{"formula": "In6BiSb2Te2Se", "sg": "C2/m", "xc": "TPSS", "remark": "doubtful: it includes the strain energy of another functional's geometry", "ΔE_mix vs. C2/m In6Sb3Te2Se and C2/m In6Bi3Te2Se [meV per atom]": -0.466}